compound, space group, case, method, cell volume per atom [Å^3/atom]
orthorhombic Al4AsBi3, Pmm2, -, HSE06, 29.5
tetragonal Mg2NbPd2Au, I4/mmm, -, PBEsol, 16.0
tetragonal Li6S2Se, I4/mmm, biaxially strained by -0.75% in the (001) plane, PET-OMAD-S+D3(BJ) (machine-learned potential), 14.7
monoclinic ordered GaP0.25Sb0.75, Cm, -, CHGNet 0.3.0 (machine-learned potential), 27.0